bixbyite In2O3 in Ia-3, Br on O's site, charge +2, spin 1/2, about C1 symmetry, nucleus: In with 5 O at 2.06 to 2.22 Å and 1 Br at 2.97 Å, 5.12 Å from the atom with the most spin by DD-PBE0 on HSE06 geometries → indium-115 quadrupole coupling constant eQV_zz/h 153 MHz, Voronoi atomic spin population ρ 0.006 electrons